Computed values

compound & method & remark & result \\
\hline
glassy Al$_{17}$Si$_{7.6}$Hf$_{6.9}$Ti$_{4.7}$O$_{63.8}$ & r2SCAN+rVV10 & a learned potential made the glass & constant-volume specific heat (harmonic approximation, 500 K) 0.664 J/(g K); constant-volume specific heat (harmonic approximation, 600 K) 0.698 J/(g K) \\
glassy GeSiTe (atomic ratio Ge:Si:Te = 27:42:31) & r2SCAN+rVV10 & a learned potential made the glass & constant-volume specific heat (harmonic approximation, 100 K) 0.199 J/(g K); constant-volume specific heat (harmonic approximation, 150 K) 0.251 J/(g K); constant-volume specific heat (harmonic approximation, 200 K) 0.283 J/(g K); constant-volume specific heat (harmonic approximation, 250 K) 0.303 J/(g K); constant-volume specific heat (harmonic approximation, 300 K) 0.316 J/(g K); constant-volume specific heat (harmonic approximation, 400 K) 0.330 J/(g K) \\
glassy Zr$_{20.3}$Pb$_{19.5}$O$_{60.2}$ & r2SCAN+rVV10 & a learned potential made the glass & constant-volume specific heat (harmonic approximation, 500 K) 0.335 J/(g K); constant-volume specific heat (harmonic approximation, 600 K) 0.343 J/(g K) \\
glassy Zn$_{24.2}$Ga$_{13}$Al$_{7.6}$O$_{55.2}$ & r2SCAN & a learned potential made the glass & total dielectric constant (electronic + ionic) 11.402 \\
amorphous Ta50Ti30Nb20 oxide & r2SCAN+rVV10 & a learned potential made the glass & electronic dielectric constant 4.63; static dielectric constant (electronic + ionic) 23.0 \\
glassy Si:H (76 at.% Si and 24 at.% H, mass density 2.129 g cm⁻³) & r2SCAN+rVV10 & a learned potential made the glass & constant-volume specific heat (harmonic approximation, 100 K) 0.313 J/(g K); constant-volume specific heat (harmonic approximation, 150 K) 0.489 J/(g K); constant-volume specific heat (harmonic approximation, 200 K) 0.629 J/(g K); constant-volume specific heat (harmonic approximation, 250 K) 0.733 J/(g K); constant-volume specific heat (harmonic approximation, 300 K) 0.808 J/(g K); constant-volume specific heat (harmonic approximation, 400 K) 0.903 J/(g K) \\
amorphous Ni50Y50 & r2SCAN & a learned potential made the glass; this method failed its lab check & total thermal conductivity λ at T = 100 K 1.72 W m-1 K-1; total thermal conductivity λ at T = 150 K 2.41 W m-1 K-1; total thermal conductivity λ at T = 200 K 3.08 W m-1 K-1; total thermal conductivity λ at T = 250 K 3.73 W m-1 K-1; total thermal conductivity λ at T = 400 K 5.68 W m-1 K-1; total thermal conductivity λ at T = 500 K 6.99 W m-1 K-1 \\
glassy SbTe (atomic ratio Sb:Te = 11:89) & r2SCAN+rVV10 & a learned potential made the glass; this method failed its lab check; its conductivities tend to be low & Allen-Feldman thermal conductivity at 600 K 0.161 W m-1 K-1 \\
amorphous In83Si17 oxide & r2SCAN+rVV10 & a learned potential made the glass & density d 6.19 g cm⁻³ \\
amorphous Si49Al25B14Ti12 oxide & r2SCAN+rVV10 & a learned potential made the glass & volumetric mass density 2.526 g cm⁻³; Young's modulus E 67.953 GPa; mean coordination of the cations 4.005; mean nearest-neighbour bond distance 1.666 angstrom; energy of formation -2.979 eV/atom \\
glassy Si–B–O–N (33.9 at.% Si, 8.5 at.% B, 11.5 at.% O and 46.1 at.% N) & r2SCAN+rVV10 & a learned potential made the glass & constant-volume specific heat (harmonic approximation, 100 K) 0.167 J/(g K); constant-volume specific heat (harmonic approximation, 150 K) 0.319 J/(g K); constant-volume specific heat (harmonic approximation, 200 K) 0.464 J/(g K); constant-volume specific heat (harmonic approximation, 250 K) 0.595 J/(g K); constant-volume specific heat (harmonic approximation, 300 K) 0.707 J/(g K); constant-volume specific heat (harmonic approximation, 400 K) 0.880 J/(g K) \\
amorphous Si81H19 at 2.246 g/cm³ & r2SCAN+rVV10 & a learned potential made the glass & constant-volume specific heat (harmonic approximation, 500 K) 0.922 J/(g K); constant-volume specific heat (harmonic approximation, 600 K) 0.957 J/(g K) \\